Computed values

crystal	space group	system	theory	remark	result
ordered ZnS$_{0.75}$Se$_{0.25}$	No. 6	uniaxial strain ∥ [001]: +1.5%	DFT-r2SCAN	-	lattice constant a 6.305 Å; lattice constant b 3.832 Å; lattice constant c 6.774 Å; density 4.430 g/cm³; mean distance to the nearest neighbour 2.349 Å; shortest distance from S to its first shell of neighbours 2.327 Å
Li$_{3}$As (trilithium arsenide)	No. 194	-	DFT-PBEsol	-	lowest optical phonon at the zone centre (negative if imaginary) 83.63 cm⁻¹
La4Mn3RuSi4	Pmm2	-	MACE-MPA-0 (machine-learned potential)	without LO-TO splitting	highest zone-center phonon 289 cm⁻¹
Cu$_{2}$TlSe$_{2}$ (copper thallium selenide)	No. 139	ε$_{biax}$ = +2.4% in the (100) plane	LDA (VWN)	-	density of states within about 0.2 eV of the Fermi level 0.442 states/eV per atom
Pt-Zn-In compound Pt$_{3}$Zn$_{3}$In$_{2}$	No. 25	-	DFT-PBE	-	volume 17.1 Å³ per atom
Mg$_{6}$Se$_{5}$Te	No. 156	-	DFT-r2SCAN	-	hole mass (harmonic mean over directions) 0.549 m_e; shear modulus (Hill average) 16.46 GPa; Young's modulus (Hill average) 44.19 GPa; elastic constant C11 70.86 GPa; elastic constant C12 38.28 GPa
W$_{2}$Co$_{2}$CS	No. 31	uniaxial strain ∥ [010]: +3%	DFT-PBE	-	volume 11.4 Å³ per atom
high-temperature tetragonal lanthanum copper oxide	-	-	DFT-PBE	-	density of states within about 0.4 eV of the Fermi level 0.160 states/eV per atom
InVO4	I41/amd	on the lattice of LuVO4	DFT-PBEsol	-	mean electronic relative permittivity 4.885; long-wavelength refractive index (mean over directions) 2.210; birefringence (extraordinary less ordinary index) 0.136
Cu$_{2}$InGaO$_{4}$ (copper indium gallium oxide)	No. 187	-	DFT-PBEsol	-	calculated band gap 0.29 eV
Pb$_{3}$Ge$_{5}$ (lead germanide)	No. 156	-	PET-OMat-S (machine-learned potential)	doubtful: it relaxed to a cell whose proportions differ from the given one's by over 8%	lowest optical phonon at the zone centre (negative if imaginary) 27.30 cm⁻¹
Nb$_{2}$HfSi$_{6}$ (niobium hafnium silicide)	No. 21	-	DFT-r2SCAN	-	density of states within about 0.2 eV of the Fermi level 0.215 states/eV per atom
SnCSi14	P-42m	-	PET-OMat-S (machine-learned potential)	without LO-TO splitting	highest zone-center phonon 610 cm⁻¹
Pb$_{2}$SnSe$_{3}$ (lead tin selenide)	No. 164	-	DFT-PBEsol	-	density 7.731 g/cm³; mean distance to the nearest neighbour 3.009 Å; lattice constant a 4.267 Å; lattice constant c 10.49 Å; mean distance from the Se site to its 6 nearest neighbours 3.021 Å
CuInS$_{2}$ (copper indium disulfide)	No. 156	-	PBE+D3	-	energy relative to the I-42d structure 86.99 meV/atom
BiNbTe4	Imma	+0.5% biaxial strain in the (010) plane	optB88-vdW	-	volume 35.3 Å³ per atom